{"formula": "monoclinic ZrO2", "sg": "P21/c", "case": "interstitial Zr, charge +3, spin 1/2, about C1 symmetry, nucleus: Zr with 7 O at 2.01 to 2.26 Å, 2.96 Å from the atom with the most spin", "xc": "HSE", "remark": "hardly checked against measurements for such a metal; the orbital term is left out, and may be large; the isotropic part lacks core polarization", "anisotropic component (A∥ − A_iso)/2 of the ⁹¹Zr hyperfine tensor [MHz]": -1.17}